Simulation summary

V2Mo2STe7 [P3m1], [0001] axis strained uniaxially by +0.5%
functional: r²SCAN+D3(BJ)
density of electronic states g(E) within roughly 0.4 eV on either side of the Fermi level: 0.319 states/eV per atom
spin polarization near the Fermi level: 19.70 %
max. atomic spin moment ms: 1.197 Bohr magnetons

WTa11 [Cmmm]
functional: N12
density of electronic states g(E) within roughly 0.4 eV on either side of the Fermi level: 1.198 states/eV per atom

carbon dioxide (CO2) [Fm-3m]
functional: DFT-LDA
density of electronic states g(E) within roughly 0.4 eV on either side of the Fermi level: 0.554 states/eV per atom
energy difference ΔE with respect to the R-3c phase: 3360 meV per atom

Ga2InNAs2 [P3m1]
functional: OFR2
density of electronic states g(E) within roughly 0.4 eV on either side of the Fermi level: 0.132 states/eV per atom

Ge6NbTe8 [R-3]
functional: MVS
density of electronic states g(E) within roughly 0.4 eV on either side of the Fermi level: 0.471 states/eV per atom

BaMn2As2O [P4/mmm], spins 120° spiral
functional: AM05
density of electronic states g(E) within roughly 0.4 eV on either side of the Fermi level: 0.617 states/eV per atom
max. atomic spin moment ms: 2.715 Bohr magnetons
E − E(FM start): 23.99 meV per Mn atom

Mo3NbTa2 [I4/mmm], (001) plane strained biaxially by -1.5%
functional: mTASK
density of electronic states g(E) within roughly 0.4 eV on either side of the Fermi level: 0.634 states/eV per atom

delta-molybdenum mononitride [P63mc]
functional: LDA (VWN)
density of electronic states g(E) within roughly 0.4 eV on either side of the Fermi level: 0.395 states/eV per atom

CaNi2Pd2Ga6 [Amm2]
functional: DFT (PBEsol)
density of electronic states g(E) within roughly 0.4 eV on either side of the Fermi level: 0.378 states/eV per atom

RuTiSi [Pnma], (001) plane strained biaxially by -1.5%
functional: DFT (PBEsol)
density of electronic states g(E) within roughly 0.4 eV on either side of the Fermi level: 0.578 states/eV per atom
strain energy: 4.335 meV per atom
mean in-plane normal stress in the tension-positive convention: -3.459 GPa

TiNiSi-type PtTiGe
functional: DFT-LDA
remark: doubtful: the average over energy may be far from the value at the Fermi level itself, and can even change the other way
density of electronic states g(E) within roughly 0.4 eV on either side of the Fermi level: 0.483 states/eV per atom

Al3Zr5 [I4/mcm], uniaxial strain ∥ [001]: -2.25%, transverse dimensions constant
functional: r2SCAN meta-GGA
remark: doubtful: the average over energy may be far from the value at the Fermi level itself, and can even change the other way
density of electronic states g(E) within roughly 0.4 eV on either side of the Fermi level: 1.022 states/eV per atom

NbZrCAs [P-3m1], ordering with P-3m1 symmetry, 10% of pairs unlike
functional: r²SCAN+rVV10
density of electronic states g(E) within roughly 0.4 eV on either side of the Fermi level: 0.208 states/eV per atom

trüstedtite (trinickel tetraselenide), (001) plane strained biaxially by +1.5%
functional: OFR2
density of electronic states g(E) within roughly 0.4 eV on either side of the Fermi level: 0.650 states/eV per atom

CoFeY2Ge4 [C2], Amm2-type ordering
functional: r²SCAN+rVV10
density of electronic states g(E) within roughly 0.4 eV on either side of the Fermi level: 0.693 states/eV per atom

PdHf [Pmma]
functional: SCAN
density of electronic states g(E) within roughly 0.4 eV on either side of the Fermi level: 0.691 states/eV per atom

PbSn3Nb2 [Fdd2]
functional: rMS-RPBEl
density of electronic states g(E) within roughly 0.4 eV on either side of the Fermi level: 0.532 states/eV per atom

WHf3Si2C6 [P3m1]
functional: BEEF-vdW
density of electronic states g(E) within roughly 0.4 eV on either side of the Fermi level: 0.333 states/eV per atom

TaNb3Pt4Si4 [Pm]
functional: r2SCAN meta-GGA
density of electronic states g(E) within roughly 0.4 eV on either side of the Fermi level: 0.515 states/eV per atom

niobium ditelluride (NbTe2) [P63/mmc], ε_biax = +2% in the (0001) plane, all other strains zero
functional: vdW-DF3-opt2
density of electronic states g(E) within roughly 0.4 eV on either side of the Fermi level: 0.699 states/eV per atom

Cu4Y2As5 [I4/mmm], uniaxial strain ∥ [110]: +1.6%, transverse dimensions constant
functional: DFT (PBEsol)
density of electronic states g(E) within roughly 0.4 eV on either side of the Fermi level: 0.306 states/eV per atom
strain energy: 2.310 meV per atom
longitudinal stress in uniaxial tension (+) or compression (−): 2.517 GPa

PdFe3Ir3 [Cmcm], under 6 GPa
functional: r2SCAN meta-GGA
density of electronic states g(E) within roughly 0.4 eV on either side of the Fermi level: 0.858 states/eV per atom
max. atomic spin moment ms: 3.107 Bohr magnetons

RuHf11 [Immm], constrained to the Nb11Ru lattice
functional: DFT (PBEsol)
density of electronic states g(E) within roughly 0.4 eV on either side of the Fermi level: 1.091 states/eV per atom

Bi6Sn3Ce2La [C2/m], [010] axis strained uniaxially by +1%
functional: DFT (PBEsol)
density of electronic states g(E) within roughly 0.4 eV on either side of the Fermi level: 1.668 states/eV per atom
strain energy: 0.453 meV per atom
longitudinal stress in uniaxial tension (+) or compression (−): 0.581 GPa

Nb3Si5C8 [P3m1]
functional: WC
density of electronic states g(E) within roughly 0.4 eV on either side of the Fermi level: 0.348 states/eV per atom

BiSn2Pd8 [C2/m]
functional: HSE06 hybrid DFT
density of electronic states g(E) within roughly 0.4 eV on either side of the Fermi level: 0.333 states/eV per atom

Ni3IrV3Si5 [R3m]
functional: DFT (PBEsol)
density of electronic states g(E) within roughly 0.4 eV on either side of the Fermi level: 0.612 states/eV per atom
spin polarization near the Fermi level: 1.63 %
max. atomic spin moment ms: 0.441 Bohr magnetons

Al3PtMn2 [Pmmm], moments aligned ↑↑↓↓
functional: DFT (PBEsol)
density of electronic states g(E) within roughly 0.4 eV on either side of the Fermi level: 0.602 states/eV per atom
max. atomic spin moment ms: 1.676 Bohr magnetons
E − E(FM start): -16.42 meV per Mn atom

GaNi2Mg [P42/mmc]
functional: r²SCAN+rVV10
density of electronic states g(E) within roughly 0.4 eV on either side of the Fermi level: 0.515 states/eV per atom

URh2Si2 [Fmmm], +0.75% biaxial strain in the (110) plane
functional: HSE06 hybrid DFT
density of electronic states g(E) within roughly 0.4 eV on either side of the Fermi level: 0.335 states/eV per atom
max. atomic spin moment ms: 2.092 Bohr magnetons
expt.: unstrained URh2Si2 (ThCr2Si2 type, I4/mmm): ordered moment = 1.95 μB (for U)

Al4Pt6CaSr [P6/mmm], constrained to the SrCaPt6Ga4 lattice
functional: r²SCAN-L
remark: doubtful
density of electronic states g(E) within roughly 0.4 eV on either side of the Fermi level: 0.270 states/eV per atom

ordered Be2Hf0.25Ti0.75 [Fmmm]
functional: r2SCAN meta-GGA
density of electronic states g(E) within roughly 0.4 eV on either side of the Fermi level: 0.567 states/eV per atom